Ni12Ga4B (space group Im-3m), (111) surface / r²SCAN (remark: on the B side of (111), with the saddle 0.20 eV below the gas) / DFT-r2SCAN reaction barrier for H₂O dissociation starting from the free molecule and clean surface: 0.00 eV
Cu2GaS3 (space group Cc), (31-1) surface / r²SCAN (remark: on the second side of (31−1), with the saddle 0.39 eV below the gas) / DFT-r2SCAN reaction barrier for H₂O dissociation starting from the free molecule and clean surface: 0.00 eV
(111) Ta₃Al₃C surface (space group Fd3̄m, no. 227) / r²SCAN (remark: on the Al side of (111), with the saddle 0.48 eV below the gas) / DFT-r2SCAN reaction barrier for H₂O dissociation starting from the free molecule and clean surface: 0.00 eV
(101) Tc₂P surface (space group Pnma, no. 62) / r²SCAN (remark: on (101), with the saddle 0.19 eV below the gas) / DFT-r2SCAN reaction barrier for H₂O dissociation starting from the free molecule and clean surface: 0.00 eV
(0001) Ta₃GaC₂ surface (space group P6₃/mmc, no. 194) / r²SCAN (remark: on the Ta side of (0001), with the saddle 0.46 eV below the gas) / DFT-r2SCAN reaction barrier for H₂O dissociation starting from the free molecule and clean surface: 0.00 eV
(110) NiPt₄Ga₂ surface (space group Ibam, no. 72) / r²SCAN (remark: on (110), O next to Ga, H to Pt) / DFT-r2SCAN reaction barrier for H₂O dissociation starting from the free molecule and clean surface: 0.15 eV / r2SCAN H₂O* dissociation barrier: 0.64 eV / DFT-r2SCAN transition-state energy for bond cleavage in H₂O: 0.15 eV
Hf3Pb2C2 (space group P-3m1), (0001) surface / r²SCAN (remark: on (0001), next to Pb) / DFT-r2SCAN reaction barrier for H₂O dissociation starting from the free molecule and clean surface: 1.72 eV / r2SCAN H₂O* dissociation barrier: 1.82 eV / DFT-r2SCAN transition-state energy for bond cleavage in H₂O: 1.72 eV / dissociative chemisorption energy of H₂O with fragments on neighbouring sites at the r²SCAN level: 1.38 eV
(010) BaSiN₂ surface (space group Cmce, no. 64) / r²SCAN (remark: on (010), with the saddle 0.84 eV below the gas) / DFT-r2SCAN reaction barrier for H₂O dissociation starting from the free molecule and clean surface: 0.00 eV
(001) Nb₆Si₅ surface (space group Ibam, no. 72) / r²SCAN (remark: on (001), with the saddle 0.59 eV below the gas) / DFT-r2SCAN reaction barrier for H₂O dissociation starting from the free molecule and clean surface: 0.00 eV
Th3As5S (space group C2/m), (001) surface / r²SCAN (remark: on (001), with the saddle 0.10 eV below the gas) / DFT-r2SCAN reaction barrier for H₂O dissociation starting from the free molecule and clean surface: 0.00 eV
(0001) NbRh₃Pd₂ surface (space group P3̄m1, no. 164) / r²SCAN (remark: on (0001), next to Pd) / DFT-r2SCAN reaction barrier for H₂O dissociation starting from the free molecule and clean surface: 0.91 eV / r2SCAN H₂O* dissociation barrier: 1.29 eV / DFT-r2SCAN transition-state energy for bond cleavage in H₂O: 0.91 eV / dissociative chemisorption energy of H₂O with fragments on neighbouring sites at the r²SCAN level: 0.23 eV
(311) FeNiB surface (space group Fmmm, no. 69) / r²SCAN (remark: on (311), O nearest to Fe and Ni, H to B) / DFT-r2SCAN reaction barrier for H₂O dissociation starting from the free molecule and clean surface: 0.17 eV / r2SCAN H₂O* dissociation barrier: 0.70 eV / DFT-r2SCAN transition-state energy for bond cleavage in H₂O: 0.17 eV
Ba4Sr2Ti2V3O16 (space group I4/mmm), (001) surface / r²SCAN (remark: on (001), with the saddle 0.84 eV below the gas) / DFT-r2SCAN reaction barrier for H₂O dissociation starting from the free molecule and clean surface: 0.00 eV
TlSbO2 (space group C2/c), (010) surface / r²SCAN (remark: on (010), nearest to O) / DFT-r2SCAN reaction barrier for H₂O dissociation starting from the free molecule and clean surface: 0.39 eV / r2SCAN H₂O* dissociation barrier: 0.57 eV / DFT-r2SCAN transition-state energy for bond cleavage in H₂O: 0.39 eV
(100) Ti₃NbN₄ surface (space group Pm3̄m, no. 221) / r²SCAN (remark: on the TiN side of (100), with the saddle 0.38 eV below the gas) / DFT-r2SCAN reaction barrier for H₂O dissociation starting from the free molecule and clean surface: 0.00 eV
(412) Pd₁₃Tl₃ surface (space group Pmm2, no. 25) / r²SCAN (remark: on the first side of (412), next to Pd) / DFT-r2SCAN reaction barrier for H₂O dissociation starting from the free molecule and clean surface: 0.68 eV / r2SCAN H₂O* dissociation barrier: 1.11 eV / DFT-r2SCAN transition-state energy for bond cleavage in H₂O: 0.68 eV / dissociative chemisorption energy of H₂O with fragments on neighbouring sites at the r²SCAN level: -0.13 eV